Calculated properties

Compound & Symmetry & Case & Theory & Remark & Heat of formation [eV atom⁻¹] & measured \\
\hline
CaNiV2O7 & Pmmn & - & PBE+U & - & -2.2 & - \\
NbZrV2Si4 & Pmm2, #25 & - & r²SCAN & - & -0.4 & - \\
Hf6FeTeS & P-6, #174 & - & LAK & doubtful: it includes the strain energy of another functional's geometry & -0.3 & - \\
zinc monosulfide & P63/mmc, #194 & - & GGA-PBE & - & -0.5 & ZnS (sphalerite, F-43m): formation enthalpy -1.0674 eV/atom (298.15 K) \\
In7AlAs8 & P-42m & - & r²SCAN & doubtful & -0.4 & - \\
W3VSi8 & P2/m, #10 & - & RPBE & doubtful: it includes the strain energy of another functional's geometry & -0.3 & - \\
Pb3CdS4 & R-3m, #166 & - & LAK & doubtful: it includes the strain energy of another functional's geometry & -0.7 & - \\
Al5PAs3Sb & Cm & - & PET-MAD-S 1.6 (machine-learned potential) & - & -0.5 & - \\
Co2Ag2AlP & P3m1, #156 & - & LDA & doubtful: it includes the strain energy of another functional's geometry & 0.0 & - \\
Cd2MnZnTe4 & Cm, #8 & - & rSCAN & doubtful: it includes the strain energy of another functional's geometry & -0.5 & - \\
Ga6SbAs5 & P3m1 & - & GGA-PBEsol & - & -0.2 & - \\
Al3B5N8 & C2, #5 & - & BLYP & doubtful: it includes the strain energy of another functional's geometry & -1.3 & - \\
WMoIrCu & Pmm2, #25 & - & LAK & doubtful: it includes the strain energy of another functional's geometry & 0.0 & - \\
InBAsP & Pmn21, #31 & - & PET-OMat-S (machine-learned potential) & - & 0.0 & - \\
Y2HgP2Br2 & R3m & - & r²SCAN & - & -1.3 & - \\
In3Ga2AlN6 & P3m1, #156 & - & r²SCAN & - & -0.4 & - \\
Ta4WTi2C7 & Cm, #8 & - & PET-OMAD-S (machine-learned potential) & - & -0.7 & - \\
SrPbTiSnO6 & F-43m & - & vdW-DF-cx & doubtful: it includes the strain energy of another functional's geometry & -2.5 & - \\
HfVSiGe & Pmm2, #25 & - & rSCAN & doubtful: it includes the strain energy of another functional's geometry & -0.3 & - \\
ZrSi & Cmcm & - & LDA & - & -0.5 & ZrSi (FeB type, Pnma): formation enthalpy -37 kcal/mol (298 K) \\
WTaS4 & P-6m2 & - & LDA & doubtful: it includes the strain energy of another functional's geometry & -1.1 & - \\
CoRh2NiAl4 & I4mm & - & r²SCAN+rVV10 & doubtful: it includes the strain energy of another functional's geometry & -0.8 & - \\
Cr2AlNbSe6 & R3, #146 & - & GGA-PBEsol & - & -0.6 & - \\
ordered In0.25Sc0.5Al0.25N & I-4m2, #119 & - & MACE-MPA-0 (machine-learned potential) & - & -1.1 & - \\
TaGe2Sb & R3m & - & GGA-PBEsol & - & 0.2 & - \\
Sc2SSe2 & P-6m2, #187 & - & MACE-MPA-0 (machine-learned potential) & - & -1.5 & - \\
Sr4In2PN & Amm2 & - & GGA-PBE & - & -0.6 & - \\
W2TaReS8 & P-6m2 & - & r²SCAN+D3(BJ) & doubtful: it includes the strain energy of another functional's geometry & -0.9 & - \\
La2YLuO6 & Cm, #8 & - & GGA-PBE & - & -3.5 & - \\
HfSn3S8 & C2/m, #12 & - & MACE-MPA-0+D3(BJ) (machine-learned potential) & - & -0.8 & - \\
PdNi2 & Immm, #71 & FM state & GGA-PBEsol & doubtful: it includes the strain energy of another functional's geometry & 0.1 & - \\
BaSiCO & P3m1, #156 & - & GGA-PBEsol & - & 0.2 & - \\